Computed values

We ran r²SCAN on aluminum antimonide (P42/mnm) (under uniaxial strain of -0.5% in the [110] direction) and found that its mean transverse strain is 0.153 %.
When Mg2SiGeN4 (Pc) is calculated with LDA, the electron effective mass is 0.31 m_e.
When Rb2MgCdF6 (Fm-3m) is calculated with SevenNet-l3i5 (machine-learned potential), the bulk modulus is 61 GPa.
We ran SCAN on TaSiC2 (P63mc) and found that its volume is 12.2 Å³/atom.